DFT results

We ran r2SCAN+rVV10 on the Ge(111) surface with each top-layer Ge bonded to one Cl, after 0.8 O/nm² are adsorbed (in-plane supercell area: 1.25 nm2) (remark: a rebuilt layer, which a real surface needn't reach) and found that its mean atoms-in-molecules (AIM) charge by Bader partitioning for added O with Ge coordination number 2 is -1.25 e and its mean O-Ge bond length for added O bonded to 2 Ge is 1.757 angstrom.
When the (0001) face of hexagonal La2O3, initially bare, after each of 3.3 O per nm² is replaced by 2 Cl (in-plane supercell area: 1.20 nm2) is calculated with r2SCAN+rVV10 (remark: a rebuilt layer, which a real surface needn't reach), the mean atoms-in-molecules (AIM) charge by Bader partitioning for added Cl with La coordination number 3 is -0.74 e and the mean Cl-La bond length for added Cl bonded to 3 La is 2.933 angstrom.
We ran r2SCAN+rVV10 on initially clean TiN(100) after adsorption of 11.2 S atoms per nm² (in-plane supercell area: 0.71 nm2) (remark: a rebuilt layer, which a real surface needn't reach) and found that its mean atoms-in-molecules (AIM) charge by Bader partitioning for added S with Ti coordination number 3 is -0.82 e and its mean S-Ti bond length for added S bonded to 3 Ti is 2.433 angstrom.
When initially clean InP(110) after adsorption of 16.3 Br atoms per nm² (in-plane supercell area: 1.47 nm2) is calculated with r2SCAN+rVV10 (remark: a lower structure may exist; a rebuilt layer, which a real surface needn't reach), the mean atoms-in-molecules (AIM) charge by Bader partitioning for added Br with In coordination number 2 is -0.52 e and the mean Br-In bond length for added Br bonded to 2 In is 2.706 angstrom.
When H adsorbed on clean Nb(110), coverage 26.1 nm⁻² (in-plane supercell area: 0.92 nm2) is calculated with r2SCAN+rVV10, the mean atoms-in-molecules (AIM) charge by Bader partitioning for added H with Nb coordination number 3 is -0.58 e and the mean H-Nb bond length for added H bonded to 3 Nb is 2.028 angstrom.
We ran r2SCAN+rVV10 on a restructured bare (001) surface of monoclinic ZrO2 following uptake of 5.6 HF per nm² (in-plane supercell area: 1.07 nm2) (remark: a rebuilt layer, which a real surface needn't reach) and found that its mean atoms-in-molecules (AIM) charge by Bader partitioning for added H with O coordination number 1 is 0.63 e and its mean H-O bond length for added H bonded to 1 O is 0.976 angstrom.
We ran r2SCAN+rVV10 on initially bare anatase TiO2(101), after adsorbing 7.8 HCl per nm² (1.16 nm² cell) (remark: a rebuilt layer, which a real surface needn't reach) and found that its mean atoms-in-molecules (AIM) charge by Bader partitioning for added Cl with Ti coordination number 1 is -0.57 e and its mean Cl-Ti bond length for added Cl bonded to 1 Ti is 2.284 angstrom.
We ran r2SCAN+rVV10 on F adsorbed on clean Au(111), coverage 1.1 nm⁻² (in-plane supercell area: 0.87 nm2) and found that its average Bader partial charge on added F in an fcc hollow with 3-fold Au coordination is -0.66 e and its ⟨d(F–Au)⟩ for added F with 3-fold Au coordination in an fcc hollow is 2.340 angstrom.